{"formula": "PdHg2", "sg": "P4/mmm", "xc": "DFT-r2SCAN", "width of the hyperbolic range of photon energy [eV]": 0.00, "chroma C*": 7, "lightness L*": 81, "redness a*": -1, "yellowness b*": 7, "least plasma energy over polarisations [eV]": 5.51}
{"formula": "SnIr2AsSe2", "sg": "Pm", "xc": "r²SCAN+rVV10", "volume [Å³/atom]": 19.5}
{"formula": "Ir4SnSi2", "sg": "I4/mcm", "xc": "DFT-r2SCAN", "energy of formation [eV/atom]": -0.31}
{"formula": "CsCuZrS3", "sg": "Cmcm", "xc": "an optimally tuned hybrid (PBE-based, with a spin-orbit correction)", "calculated excess of the least direct gap over the band gap, by the optimally tuned hybrid [eV]": 0.00}